{"compound": "gaseous ScH(OiPr)2", "system": "name: hydridodiisopropoxoscandium", "method": "binary-encounter-Bethe (BEB) theory on G0W0 levels//ωB97X-D3(BJ)", "remark": "not checked against measurements", "maximum of the total ionization cross section σ_ion(E) for electron collisions [Å²]": 25.4, "peak position of the electron-impact ionization cross section [eV]": 76}
{"compound": "hydroxylated β-Ga2O3(010), with 5.8 terminal OH and 5.8 bridging OH per nm²", "system": "O atom (in C2H6GaO3; bonded to O and Ga, and to Ga of the surface) of the adsorbed product of the step O-GaMe2* + O3 → O-GaMe(OOOMe)* (earlier: GaMe3 binds at O-H and loses Me as CH4), coverage 0.73 per nm²", "method": "r²SCAN ΔSCF on r²SCAN+rVV10 geometries", "remark": "its lab check passed, but had no case like this; the product may have lower forms", "O 1s core ionization energy (relative to the vacuum level of the surface with no adsorbate, calibrated using one experimental peak) [eV]": 537.41, "ΔE_B(O 1s) relative to the substrate line [eV]": 1.68, "initial-state part of BE(O 1s) − BE(substrate O 1s) [eV]": 1.65, "final-state relaxation term in BE(O 1s) − BE(substrate O 1s) [eV]": 0.03}
{"compound": "HfZrO4", "space_group": "Cmmm", "system": "interstitial Ag", "method": "HSE06", "remark": "a further charge may be stable; a lower state may be missing; the carriers may be the host's own; this method missed its lab check", "highest stable defect charge state [e]": 3, "lowest stable charge state [e]": -1}
{"compound": "cubic Zn3MgSe4", "space_group": "P-43m", "system": "Mg-site Er, chemically ordered alloy", "method": "DD-RSH-CAM + a hydrogenic model with r²SCAN's band mass", "remark": "this method missed its lab check; 4f levels left out", "(+/0) thermodynamic transition level above the valence band edge [eV]": 3.34, "(+/0) thermodynamic transition level below the conduction band edge [eV]": 0.03}
{"compound": "θ-aluminum(III) oxide", "system": "Mg-vacancy pair (Mg(Al)–V(Al)), charge -1, spin 3/2, on the Al site with 4 O at a mean 1.77 Å and the Al site with 6 O at a mean 1.93 Å, about Cs symmetry, nucleus: O with 2 Al at 1.90 Å, with the most spin", "method": "DD-PBE0 on HSE06 geometries", "remark": "the ground state is unsure", "¹⁷O hyperfine coupling (A_xx + A_yy + A_zz)/3 [MHz]": -17.7, "anisotropic ¹⁷O hyperfine coupling constant b (A∥ = a + 2b) [MHz]": -45.2, "quadrupolar coupling constant χ of oxygen-17 [MHz]": -15.8, "Voronoi atomic spin population ρ [electrons]": 0.925}
{"compound": "fluorinated hexagonal La2O3(0001), with 15.0 F per nm²", "system": "band of the antisymmetric La-O stretch of O bonded to three La (one mode per cell), simulation cell of 1.2 nm²", "method": "PBEsol", "remark": "one of several forms of this termination", "d_avg of the bonds involved in the stretching mode [Å]": 2.320}
{"compound": "SiI3OCH3* → SiI2OCH3* + I* on O-precovered, Si-terminated NbSi2(10-12) (11.7 O/nm²)", "system": "A = 1.53 nm²", "method": "r²SCAN+rVV10//rev-vdW-DF2", "remark": "the same calculation in rev-vdW-DF2 missed its lab check on clean surfaces' barriers; the layer has a lower arrangement that the search missed; the surface itself rearranges; the layer rearranges into a higher form than its reference, and a lower one may exist; may include a further rebuilding of the surface; any barrier to entering the layer is left out", "TS energy vs. gas-phase reactant [eV]": -0.03}
{"compound": "K interstitial in a-HfAl2O5", "system": "electron chemical potential at midgap", "method": "PBEsol on r²SCAN geometries", "remark": "not checked against measurements; a learned potential made the glass", "lowest-energy charge state [e]": 1}
{"compound": "Sc at the Σ3 (110) twist grain boundary in bcc Mo", "system": "one solute atom per 0.84 nm²", "method": "PBEsol", "remark": "the same calculation in r2SCAN missed its lab check", "minimum segregation energy over all sites, relative to a substitutional site in bulk Mo (negative if bound) [eV]": 0.15}
{"compound": "a-In–Ga–Zn–O with cation ratio In:Ga:Zn = 10:1:1", "system": "O atom (bonded to 4 In; 3.23 Å from the defect) at an O vacancy holding two H (charge 0; as two H on metals; the missing O was bonded to 3 In and 1 Ga; nearest metals Ga at 1.8 Å, In at 2.3 Å, In at 2.4 Å, In at 2.5 Å and In at 3.6 Å)", "method": "LAK on r²SCAN geometries", "remark": "such values missed their lab check; a learned potential made the glass; includes a lasting rearrangement of the glass", "¹⁷O quadrupolar coupling constant C_Q [MHz]": -0.68}
{"compound": "Cl diffusion along the coincidence interface of Mo(001) with TiN(001)", "system": "8:9 coincidence cell, rotation angle 45°, TiN strained by -0.7% and -0.7%", "method": "RPBE", "remark": "the same calculation in r2SCAN missed its lab check; an idealized interface", "migration barrier of the Cl_Mo–V_Mo complex in the [010] direction [eV]": 1.99, "migration barrier of the Cl_Mo–V_Mo complex in the [-100] direction [eV]": 1.99, "E_m(Cl_i) along [010], interstitial or interstitialcy [eV]": 1.86, "E_m(Cl_i) along [-100], interstitial or interstitialcy [eV]": 1.86}
{"compound": "zinc-blende boron monophosphide", "space_group": "F-43m", "system": "B-site Y, 1E20 defects/cm3 of charge +2, Y relaxes away from the ideal site, phonon scattering by carriers not included", "method": "r²SCAN + T-matrix and Boltzmann transport", "remark": "this method missed its lab check on dopants that give free carriers; rough, as its electronic state depends on the k-points; rough, as an atom is too loosely held to be harmonic; sensitive to a small gap between the defect's levels; its structure depends on the supercell's size", "phonon thermal conductivity degradation (T = 300 K) [%]": 80, "Δ(1/κ) at 300 K [m K/kW]": 8.3}